Simulation summary

Task: estimate the r2SCAN+D4 result for CdS (space group P42/mnm).
Answer: lowest optical phonon at the zone centre (negative if imaginary) 11.06 cm⁻¹, mean electronic relative permittivity 5.162 and long-wavelength refractive index (mean over directions) 2.272
Experiment gives CdS (hexagonal, P63mc) an electronic permittivity of 5.3 (298 K). Experiment gives CdS (wurtzite, P63mc) a refractive index of 2.529.

Task: estimate the TM result for Sc2AsO (space group R-3m, No. 166).
Answer: density of states within about 0.2 eV of the Fermi level 0.430 states/eV per atom and mean Fermi velocity 4.362 10⁵ m/s

Q: What does SevenNet-l3i5 (machine-learned potential) give for CdZn4Se4Te (space group R3m, No. 160) (under biaxial strain of -1.6% in the (11-20) plane)?
A: The volume is 25 Å³ per atom.

Q: What does DFT (r2SCAN) give for NaLiCdI4 (space group P2/m, No. 10)?
A: The formation energy is -1.3 eV per atom.

Q: What does MVS give for TaWMo2S8 (space group P3m1, No. 156) (+1.5% biaxial strain in (0001), no Poisson relaxation)?
A: The density of states within about 0.4 eV of the Fermi level is 0.176 states/eV per atom.

Task: estimate the GW (G0W0 from HSE06) result for SrMg2TeO6 (space group R-3, No. 148).
Answer: calculated band gap 6.3 eV

Task: estimate the DFT (r2SCAN) result for Cs2Au2HfSe3S (space group P1, No. 1).
Answer: volume 31 Å³ per atom

Task: estimate the hybrid DFT (HSE06) result for ScSbS2 (space group P1, No. 1).
Answer: calculated smallest direct gap 1.896 eV and hole mass (harmonic mean over directions) 0.433 m_e